Computed values

[r²SCAN] Y2LuAlO6 (R-3), +2% biaxial strain in the (10-10) plane, other dimensions held: energy relative to the unstrained structure = 9.837 meV per atom, average in-plane normal stress (+ tensile, − compressive) = 6.232 GPa
[PBEsol] β-silicon nitride, -2.25% [11-20] uniaxial strain, lateral dimensions fixed: energy relative to the unstrained structure = 6.796 meV per atom, applied uniaxial stress (σ > 0 for tension) = -9.274 GPa
[r²SCAN] RbLiCd3O4 (Cm), +1% strain applied along the [010] axis: energy relative to the unstrained structure = 0.339 meV per atom, applied uniaxial stress (σ > 0 for tension) = 0.698 GPa
[r2SCAN+D4] GaAl2As2Sb (Imm2), +2.4% equibiaxial strain in (010): energy relative to the unstrained structure = 12.84 meV per atom, average in-plane normal stress (+ tensile, − compressive) = 3.394 GPa
[MACE-MPA-0 (machine-learned potential)] Sn4Si3C (P3m1), +0.75% biaxial strain in the (0001) plane: energy relative to the unstrained structure = 1.008 meV per atom, average in-plane normal stress (+ tensile, − compressive) = 0.859 GPa
[mBEEF] GeSi5C2 (Pmm2), +2.4% strain applied along the [100] axis: energy relative to the unstrained structure = 6.442 meV per atom, applied uniaxial stress (σ > 0 for tension) = 5.812 GPa
[r2SCAN+D3(BJ)] Ba2LaTaO6 (C2/m), -1% biaxial strain in the (001) plane: energy relative to the unstrained structure = 1.841 meV per atom, average in-plane normal stress (+ tensile, − compressive) = -1.849 GPa
[PET-OMAD-S (machine-learned potential)] In3AlAs2Sb2 (P3m1), +1% strain applied along the [0001] axis: energy relative to the unstrained structure = 0.711 meV per atom, applied uniaxial stress (σ > 0 for tension) = 0.783 GPa
[rVV10] Se2S (C2), +0.5% biaxial strain in the (010) plane (remark: doubtful: it relaxed to a cell whose proportions differ from the given one's by over 8%): energy relative to the unstrained structure = 0.244 meV per atom, average in-plane normal stress (+ tensile, − compressive) = 0.304 GPa
[PET-OMat-S (machine-learned potential)] Ag2ZnSiS4 (I-4), +1.6% [110] uniaxial strain, lateral dimensions fixed: energy relative to the unstrained structure = 1.583 meV per atom, applied uniaxial stress (σ > 0 for tension) = 1.483 GPa
[r²SCAN] B4 zinc oxide, -2.4% equibiaxial strain in (10-10): energy relative to the unstrained structure = 7.814 meV per atom, average in-plane normal stress (+ tensile, − compressive) = -4.357 GPa
[PET-OMAD-S+D3(BJ) (machine-learned potential)] GaAl2P3 (P3m1), +1% strain applied along the [0001] axis: energy relative to the unstrained structure = 0.873 meV per atom, applied uniaxial stress (σ > 0 for tension) = 1.412 GPa